The (001) surface of δ′-Ti2N (I41/amd) (4.4 Å film) was studied in PBEsol, where its avg. NN distance r_NN equals 2.077 Å, its slab thickness between the outermost nuclei equals 2.516 Å and its minimum distance between any two atoms equals 2.073 Å.